Calculated properties

r²SCAN run on SiC (silicon carbide) (F-43m, cubic), perfect dislocation of 60° character, Burgers vector 1/2⟨110⟩, line along ⟨110⟩, glide plane (111), core structure: Si core: glide set, with a 5/7 ring and its core atoms paired along the line; C core: glide set, with a 5/7 ring and a single period, dipole array with cores 15 Å apart (remark: not checked against measurements) finished: minimum bond angle at the C core = 97 deg, widest bond angle at the carbon core = 142 deg, minimum relative change in atomic Voronoi volume at the C core, relative to bulk = -11.2 %, maximum Voronoi volumetric strain of an atom at the C core, relative to bulk = 14.0 %